First-principles data

A Mg-for-Ge substitution in alpha-quartz germania (P3121) (charge state -1, total spin 1/2, approximate point group C2) was studied in DFT-HSE06, where its spin population summed over all Ge atoms equals -0.01 electrons, its spin population summed over all Mg atoms equals -0.01 electrons and its spin population summed over all O atoms equals 1.02 electrons.